r²SCAN gives ordered In0.5Ga0.125Al0.375N (P3m1) a volume of 13 Å³/atom.

PET-MAD-S 1.6+D3(BJ) (machine-learned potential) predicts that In2AgNaS4 (C2/m) (at 2 GPa) has a volume of 20 Å³/atom.

SevenNet-l3i5 (machine-learned potential) predicts that Pb2ZrTiO6 (P4/mmm) (started as Cmmm) has a volume of 14 Å³/atom.

GGA-PBEsol gives zinc-blende germanium carbide (F-43m) (+3% biaxial strain in the (001) plane) a volume of 12 Å³/atom.